Calculated properties

With DFT-r2SCAN, we obtain for NaCdZnAlS4 (I-4) an electronic permittivity by r2SCAN of 4.59.
Calculations on BiHf₂O₈Y (P-1) with DFT-r2SCAN yield an electronic permittivity by r2SCAN of 4.89.